LAK with a full core hole on r2SCAN geometries run on amorphous InGaZnO4, O atom (neighbours Ga at 1.91 Å (which has 5 O), Zn at 2.01 Å (5 O), In at 2.08 Å (4 O); 2.61 Å from the defect) at an O vacancy (charge 0; the missing O was bonded to 2 In, 1 Ga and 1 Zn; nearest metals In at 1.8 Å, Zn at 1.9 Å, Ga at 2.2 Å, In at 2.7 Å and Zn at 3.2 Å), 1 eV broadening, energy scale calibrated to ZnO's measured peak (remark: such values missed their lab check; a learned potential made the glass) finished: rising-edge energy at 0.25 Mb in the O K-edge absorption spectrum = 531.19 eV, spectral centroid E_c of the oxygen K-edge absorption in the range 528 to 548 eV = 538.44 eV, O K-edge XAS peak position (1st of 3 peaks) = 533.5 eV, O K-edge XAS peak position (peak 2 of 3) = 539.6 eV, energy position of peak 3 of 3 in the O K-edge absorption spectrum = 545.5 eV